compound & symmetry & case & theory & integrated spin magnetization in the atom's Voronoi volume [electrons] \\
\hline
diamond cubic Si & Fd-3m & Mo on Si's site, charge -1, spin 1/2, about D2d symmetry, nucleus: Si with 4 Si at 2.36 Å, 6.67 Å from the atom with the most spin, mean of 8 alike & r²SCAN on HSE06 geometries & -0.001 \\